We ran HSE06-D3(BJ)//r2SCAN+rVV10 on the reaction SiH2Cl* → SiHCl* + H* (decomposition of an adsorbed fragment; the group's H moves to a surface Si atom that is three or more bonds from its site, and its Si atom bonds to a surface Si atom that is two bonds from its site) at the two atoms of one dimer (Si-SiH2Cl and Si-Cl) on otherwise clean Si(001)-2×1 under +3.0% in-plane strain (2.51 nm² slab cell) (remark: r2SCAN+rVV10 missed its lab check on barriers; a bare dimer is flat rather than buckled in some state; a lower path may exist; on this stretched face a flat dimer may be lower) and found that its reaction barrier is 1.49 eV and its activation energy for the back reaction is 2.33 eV.
When a Ga atom (bonded to 4 O; 3.20 Å from the defect) at interstitial H (charge -1; as a hydroxyl; nearest metals Ga at 2.6 Å, In at 2.7 Å, In at 2.7 Å, In at 2.9 Å and Zn at 3.0 Å) in a-InGaZnO$_4$ (low density, 5.24 g/cc) is calculated with r²SCAN (remark: not checked against measurements; a learned potential made the glass; metals trap two of the electrons, and in HSE06 such forms are almost never as stable as charge +1; includes a lasting rearrangement of the glass; without the cell's charged background, about 0.2 eV higher per unit of positive charge; with the core hole its sign may differ), the initial-state Ga 1s binding energy relative to the average for gallium in the defect-free film is 0.19 eV and the ΔE$_B$(Ga 1s, initial state) with respect to the same site in the defect-free cell is 0.06 eV.
When the gas-phase dipolar dissociation e⁻ + GeH$_2$(OH$_2$) → GeH$_2$⁻ + H$_2$O⁺ + e⁻ is calculated with B2GP-PLYP-D3(BJ)//ωB97X-D3(BJ) (remark: not checked against measurements), the thermodynamic threshold energy at 0 K is 11.93 eV.
When a vacancy of C next to interstitial H in C (space group Fd-3m) (charge 0, spin 3/2, about C3v symmetry, nucleus: C with 4 C at 1.49 to 1.55 Å, 1.49 Å from the atom with the most spin, mean of 6 alike) is calculated with HSE06 (remark: a state with opposed spins is lower; not HSE06's ground state), the A(¹³C) principal value (smallest in magnitude) is -5.56 MHz, the principal ¹³C hyperfine coupling constant of intermediate magnitude is -7.70 MHz, the principal ¹³C hyperfine coupling constant of largest magnitude is -8.20 MHz and the core contribution to A$_{iso}$(¹³C) is 0.62 MHz.
When chemical (antisite) disorder in WSi$_2$ (space group I4/mmm) (long-range atomic order 0.90, ordered limit 1, random limit 0) is calculated with GGA-PBEsol, the atomic RMSD from ideal lattice sites is 0.12 Å and the largest principal strain against the perfect crystal at equal volume (in any cell, uncertain by up to 2 points) is 0.3 %.
When a pseudomorphic Au film on the bare W-terminated WC(0001) surface is calculated with r2SCAN+rVV10 (remark: this method missed its lab check on wetting), the energy per atom to add ML 1, referenced to strain-free bulk metal (negative if wetting) is -0.66 eV, the ΔE per atom for adding monolayer 2 from unstrained bulk metal is -0.18 eV, the ΔE per atom for adding monolayer 3 from unstrained bulk metal is -0.08 eV, the excess surface energy of the monolayer-covered substrate over the bare substrate, bulk-metal reference is -1.44 J/m^2 and the per-atom atomization energy of the first adsorbed monolayer, to free atoms and the bare substrate is 4.48 eV.
When gaseous CH3NNH (10 Pa partial pressure, N$_2$ buffer gas at 100 Pa) is calculated with unimolecular rate theory on PBE0-D3(BJ) (remark: the same calculation in ωB97M-V missed its lab check on main-group rates), the log k upper limit (base 10, k in s⁻¹) for total one-step unimolecular decomposition at 100 °C is -14.9, the log k upper limit (base 10, k in s⁻¹) for total one-step unimolecular decomposition at 200 °C is -9.0, the log k upper limit (base 10, k in s⁻¹) for total one-step unimolecular decomposition at 300 °C is -5.2, the log k upper limit (base 10, k in s⁻¹) for total one-step unimolecular decomposition at 400 °C is -2.6 and the lower-limit temperature for total one-step unimolecular decomposition at 0.01 s⁻¹ is 430 °C.
When ordinary oxygen site in the vicinity of the interface of amorphous Al$_2$O$_3$ on amorphous InGaZnO$_4$ (2.5 Å into the amorphous InGaZnO4 from interface 2, total charge +1, reaction: O-H → H on another O, sought towards the channel's middle) is calculated with HISS (remark: one path at one site in one model; not checked against measurements), the barrier for the forward reaction is 0.21 eV, the barrier height for the reverse reaction is 0.70 eV and the energy change of the reaction (products minus reactants) is -0.49 eV.